Compound & Symmetry & Functional & Remark & Highest Γ-point phonon frequency [cm^-1] \\
\hline
FeCo$_{3}$Pt$_{2}$ & P2/m, monoclinic & HSE & doubtful; without LO-TO splitting & 277 \\